According to DFT (PBEsol), Cu2F8Zr (101) (space group I422, #97) (4.7 Å film) has a largest spin moment on one atom of 0.707 μB.
According to r2SCAN+rVV10, Sr2RuFeO6 (space group C2/m) has a largest spin moment on one atom of 3.993 μB.
At the r2SCAN+rVV10 level, a neutral Mo self-interstitial (Mo_i) in Cl2MoO2 (space group Cc, #9) (30-atom cell) (remark: doubtful: the result may have an error that comes from the set-up or the analysis) shows a largest spin moment on one atom of 1.915 μB.
According to DFT (PBEsol), Cl3KMn (101) (space group P4/mbm, #127) (8.1 Å film) (remark: not the ground state) has a largest spin moment on one atom of 4.339 μB.
According to TM, Pu2O2S (space group P-3m1) has a largest spin moment on one atom of 4.911 μB.
According to MVS, a sheet of VPt2SSe5 (space group Cm) (1 layer) has a largest spin moment on one atom of 1.288 μB.
At the HSE12 level, a (110) slab of I3InMn (about 8 Å thick (on the ordered crystal's own axes)) (remark: not the ground state) shows a largest spin moment on one atom of 4.591 μB.
According to DFT (PBEsol), the (001) surface of CoSeS (space group P213) (5.6 Å film) has a largest spin moment on one atom of 0.813 μB.
According to HSE06 hybrid DFT, Li2NbSe4V (11-20) (space group P-6m2, #187) (3.4 Å film) has a largest spin moment on one atom of 2.006 μB.
According to r2SCAN+rVV10, Co2O7V2 (010) (space group C2/m, #12) (8.5 Å film) has a largest spin moment on one atom of 2.579 μB.
According to r2SCAN meta-GGA, a Bi dopant on a Te site (BiTe) in OSr2Te (space group P4/nmm, #129) (1 in 8) (remark: doubtful: differences from other cells or methods may come from unequal k-meshes, smearings or other settings) has a largest spin moment on one atom of 0.517 μB.
At the HSE06 hybrid DFT level, AgF6NiRb2 (110) (space group Fm-3m, #225) (11.9 Å film) shows a largest spin moment on one atom of 1.296 μB.
At the HSE06 hybrid DFT level, CsRb2OsO4 (space group I-4m2) shows a largest spin moment on one atom of 0.618 μB.
At the r2SCAN meta-GGA level, a Mo dopant on a Si site (MoSi) in orthorhombic BeN2Si (1 in 8) (remark: doubtful: the result may have an error that comes from the set-up or the analysis) shows a largest spin moment on one atom of 1.111 μB.
At the r2SCAN+rVV10 level, a Se dopant on an I site (SeI) (site 1 of 2) in I2O15S4 (space group P1, #1) (25% Se) (remark: doubtful: differences from other cells or methods may come from unequal k-meshes, smearings or other settings) shows a largest spin moment on one atom of 0.263 μB.
According to HISS, Br5Cs2FRe (100) (space group I4mm, #107) (14.9 Å film) (remark: not the ground state) has a largest spin moment on one atom of 1.725 μB.
According to DFT (PBEsol), O14P4SrV2 (space group P-1, #2) has a largest spin moment on one atom of 1.621 μB.
According to DFT (PBEsol), BaCrCuS3 (space group P21/m, #11) has a largest spin moment on one atom of 2.720 μB.
According to SOGGA, zircon-type O4VYb (100) (10.5 Å film) (remark: 4f levels left out; 4f moments left out) has a largest spin moment on one atom of 0.000 μB.
According to r2SCAN meta-GGA, MnS4Y2 (space group Cmc21, #36) (remark: not the ground state) has a largest spin moment on one atom of 4.472 μB.
According to HSE06 hybrid DFT, hexagonal perovskite Cl3CoRb (11-20) (space group P63/mmc, #194) (6.9 Å film) has a largest spin moment on one atom of 2.709 μB.
At the mBEEF level, TiCu2F8 (space group P-3m1) shows a largest spin moment on one atom of 0.825 μB.
According to HSE06 hybrid DFT, Ge2MnTe4 (space group R-3m) has a largest spin moment on one atom of 4.303 μB.
According to HSE06 hybrid DFT, CrF6InSc (100) (space group C2, #5) (8.7 Å film) has a largest spin moment on one atom of 3.232 μB.
At the DFT (PBEsol) level, CCl2Eu2N2 (space group C2/m, #12) shows a largest spin moment on one atom of 6.772 μB.
According to DFT (PBEsol), FGdS (space group P4/nmm, #129) has a largest spin moment on one atom of 6.898 μB.
According to HISS, S3SeVW (space group P3m1, #156) has a largest spin moment on one atom of 1.269 μB.
According to r2SCAN meta-GGA, a Mo dopant on a Nb site (MoNb) in B2NbO6Rb (space group Pmn21, #31) (1 in 4) (remark: doubtful: two programs disagree under PBEsol) has a largest spin moment on one atom of 0.849 μB.
According to DFT (PBEsol), the (010) surface of LiPrO2 (space group P21/c) (6.0 Å film) has a largest spin moment on one atom of 1.757 μB.
According to r2SCAN+rVV10, the (11-20) surface of CsMnVCl6 (space group P312) (12.6 Å film) has a largest spin moment on one atom of 4.550 μB.
At the r2SCAN+D3(BJ) level, Ba2CuO6W (space group I4/mmm, #139) shows a largest spin moment on one atom of 0.711 μB.
According to TASK, MnBiNbO5 (space group P1) has a largest spin moment on one atom of 4.625 μB.